DFT results

Task: estimate the r²SCAN result for substitutional S on the C site at the C-core 30° Shockley partial in the basal plane of silicon carbide (space group P6$_3$mc, hexagonal) (4H polytype, Burgers vector 1/3⟨1-100⟩, line along ⟨11-20⟩, glide plane (0001), core structure: glide set, with its core atoms paired along the line, one defect per 12.3 Å of line) (remark: this method missed its lab check in Si).
Answer: binding energy to the dislocation (positive if they attract, Fermi level at mid-gap, charge 0 at the core and +2 in the bulk) 2.25 eV, binding energy to the dislocation (positive if they attract, charge +2) 0.69 eV, binding energy to the dislocation (positive if they attract, charge +1) 2.69 eV and binding energy to the dislocation (positive if they attract, charge 0) 4.14 eV

Task: estimate the PBE0-D3(BJ) result for gaseous YCl3(py) (py: pyridine).
Answer: shortest Y-Cl distance (centre to ligand) 2.455 Å, longest Y-Cl distance (centre to ligand) 2.469 Å, Y-N distance (centre to ligand) 2.395 Å, intrinsic atomic orbital charge on the central Y 1.20 e and Bader charge on the central Y 2.14 e

Task: estimate the CCSD(T)//ωB97X-D3(BJ) result for the dissociative attachment process e + SiH$_3$O → O⁻ + SiH$_3$ in the gas phase (parent molecule: siloxy radical) (remark: not checked against measurements).
Answer: thermochemical threshold energy at 0 K 3.12 eV

Task: estimate the optB88-vdW//rev-vdW-DF2 result for the reaction WF6* → WF5* + F* on Si-terminated tetragonal WSi2(112) (remark: the same calculation in rev-vdW-DF2 missed its lab check; the saddle is mainly another motion than the bond's breaking).
Answer: activation barrier from the adsorbed reactant 0.11 eV and energy of the transition state relative to the gas-phase reactant -1.02 eV

Task: estimate the LAK ΔSCF on r2SCAN geometries result for an O atom (neighbours Zn at 1.90 Å (which has 4 O), Zn at 2.01 Å (4 O), In at 2.09 Å (5 O), In at 2.12 Å (6 O); 3.67 Å from the defect) at an O vacancy holding one H (charge +1; as H on metal; the missing O was bonded to 2 Ga and 2 Zn; nearest metals Zn at 1.7 Å, Ga at 1.7 Å, Ga at 2.3 Å, Zn at 2.6 Å and Zn at 3.6 Å) in amorphous InGaZnO$_4$ (remark: not checked against measurements; a learned potential made the glass; without the cell's charged background, about 0.2 eV higher per unit of positive charge).
Answer: core-level O 1s binding-energy shift (relative to its element's mean in the defect-free film) -0.29 eV

Q: What does r2SCAN+rVV10//rev-vdW-DF2 give for breakdown of C$_2$H$_5$ already adsorbed on ruthenium (0001) into CH$_3$* and CH$_2$* (remark: not checked against measurements)?
A: The reaction energy (each species adsorbed separately) is -0.47 eV.

Task: estimate the ωB97M-V//ωB97X-D3(BJ) result for anion fragmentation (SiCl$_3$(OH)⁻ → SiCl$_3$ + OH⁻, gas phase) (remark: not checked against measurements).
Answer: dissociation energy at 0 K 4.26 eV

Task: estimate the ωB97M-V/C-PCM//B3LYP-D4 result for the aqueous cleavage of the Si-N bond of Si(NH2)-NH at a corner of the cage Si4(NH)6, whose other corners bear H (a cluster model of silicon nitride) by water (in neat water with 3 additional explicit waters, associative route) (remark: this method missed its lab check; the change with temperature is unreliable; ωB97M-V's Si-N barriers are far below those from measured etch rates).
Answer: log10 of the Eyring rate per bond in s⁻¹ (80 °C, in pure water) -1.4 and log10 of the Eyring rate per bond in s⁻¹ (160 °C, in pure water) -0.3